DFT results

Ga<sub>2</sub>In<sub>6</sub>Se<sub>5</sub>S<sub>3</sub>, nanosheet | GGA-PBE | electron affinity χ: 4.47 eV
NbTaLi<sub>2</sub>O<sub>6</sub> (R-3), (11-20) surface plane, 5.2 Å slab | GGA-PBE (remark: doubtful: the cells may differ in a second way, such as a distortion that only some of them made, so their differences needn't come from the stated change) | electron affinity χ: 3.02 eV
GaInNSb (P3m1) | LDA (remark: doubtful: it includes the strain energy of another functional's geometry) | formation energy: -0.04 eV/atom
LiHgTe (Pnma), (100) surface plane, 11.8 Å slab | r²SCAN (remark: doubtful: it includes the strain energy of another functional's geometry) | surface energy per unit area: 0.09 J m-2
wurtzite Si<sub>0.5</sub>Ge<sub>0.5</sub> (P6<sub>3</sub>mc), (10-10) surface plane, 10.2-Å-thick slab passivated with hydrogen | GGA-PBE | ionisation energy: 4.42 eV
Mo<sub>2</sub>PbCaO<sub>8</sub> (I-4), neutral molybdenum vacancy (site 2 of 2), 24-atom simulation cell | r²SCAN+rVV10 | calculated maximum gap around the Fermi energy: 1.298 eV | calculated energy of the lowest unoccupied state relative to the highest occupied state: 1.298 eV
Ga<sub>4</sub>Ba<sub>7</sub>As<sub>9</sub> (Pmmn), neutral arsenic vacancy (site 5 of 5), 40-atom simulation cell | r²SCAN | mean density of states in a window of roughly ±0.4 eV centred on E<sub>F</sub>: 0.089 states/eV per atom
pyrochlore Mn<sub>2</sub>Y<sub>2</sub>O<sub>7</sub> | GGA-PBEsol | maximum local spin moment: 2.453 μB